{"compound": "monolayer MoS2 on a polar monolayer of CuGaP2Se6", "system": "2×2 on 1×1 cells, the polar layer strained to fit, as the polar layer's dipole switches from away from MoS2 to toward it", "method": "optB86b-vdW", "remark": "not checked against measurements; sensitive to the choice of valence shells", "energy change per unit area [meV Å⁻²]": -1.68}
{"compound": "monolayer BN on a polar monolayer of α-In2Se3-type Al2Se3", "system": "√7×√7 on √3×√3 cells, rotated by 11°, the polar layer strained to fit, as the polar layer's dipole switches from away from BN to toward it", "method": "optB86b-vdW", "remark": "not checked against measurements; sensitive to the choice of valence shells", "energy change per unit area [meV Å⁻²]": 0.28}